Computed values

With WC, we obtain for MgMnTeSe in Pmm2 (remark: doubtful: it includes the strain energy of another functional's geometry) an energy relative to the composition-weighted average of MgMnTe₂ and MgMnSe₂ in their P-4m2 forms of 15.38 meV/atom.